compound; symmetry; case; method; remark; result
delafossite CuGaO2; R-3m; +1% biaxial strain in the (10-10) plane; r2SCAN meta-GGA; -; frequency of the lowest Γ-point optical mode (negative values denote imaginary frequencies) 132.3 cm^-1
Ca2MgCrO6; I4/m; -; r2SCAN meta-GGA; -; frequency of the lowest Γ-point optical mode (negative values denote imaginary frequencies) -79.08 cm^-1
K2SeSO5; P1; -; r2SCAN meta-GGA; -; frequency of the lowest Γ-point optical mode (negative values denote imaginary frequencies) 58.29 cm^-1
NaAgTe; Cmme; -; DFT (PBEsol); doubtful; frequency of the lowest Γ-point optical mode (negative values denote imaginary frequencies) 10.44 cm^-1
HfSnO4; I4_1/amd; -; r2SCAN meta-GGA; -; frequency of the lowest Γ-point optical mode (negative values denote imaginary frequencies) 68.18 cm^-1
NiCoGa2; P4/mmm; -; DFT (PBEsol); -; frequency of the lowest Γ-point optical mode (negative values denote imaginary frequencies) 140.6 cm^-1
CdBe3S3Se; Pmm2; +1.5% uniaxial strain along [100]; DFT-LDA; -; frequency of the lowest Γ-point optical mode (negative values denote imaginary frequencies) 70.27 cm^-1
Sc6O; P-31m; at 0.5 GPa; MACE-MPA-0 (machine-learned potential); -; frequency of the lowest Γ-point optical mode (negative values denote imaginary frequencies) 144.7 cm^-1
ScTaO4; P2_1/c; -; PET-MAD-S 1.6+D3(BJ) (machine-learned potential); -; "frequency of the lowest Γ-point optical mode (negative values denote imaginary frequencies) 67.86 cm^-1; direction-averaged lattice contribution to the thermal conductivity at 300 K 8.891 W/mK; isotopically pure lattice thermal conductivity κ_pure at 300 K, averaged over x, y and z 8.894 W/mK"
RePd2PtO6; Cmmm; -; DFT (PBEsol); -; frequency of the lowest Γ-point optical mode (negative values denote imaginary frequencies) 75.84 cm^-1
AgNCO; Cmcm; (010) in-plane biaxial strain of +1.6%, no out-of-plane cell relaxation; rVV10; -; frequency of the lowest Γ-point optical mode (negative values denote imaginary frequencies) 27.60 cm^-1
β-Be3N2; -; +2.4% (0001) biaxial strain; PET-OMAD-S (machine-learned potential); -; frequency of the lowest Γ-point optical mode (negative values denote imaginary frequencies) 184.2 cm^-1
Ga2AlIn2As5; R3m; on the lattice of Ga2AlIn2Sb5; DFT (PBEsol); -; frequency of the lowest Γ-point optical mode (negative values denote imaginary frequencies) 36.42 cm^-1
Ti4C; I41/amd; -; DFT (PBEsol); -; frequency of the lowest Γ-point optical mode (negative values denote imaginary frequencies) 84.95 cm^-1
ZrHfZn; I4mm; constrained to the ZrTiZn lattice; N12; -; frequency of the lowest Γ-point optical mode (negative values denote imaginary frequencies) 149.3 cm^-1
SnC; P42/mnm; +1% uniaxial strain along [001]; DFT (PBEsol); -; frequency of the lowest Γ-point optical mode (negative values denote imaginary frequencies) 45.63 cm^-1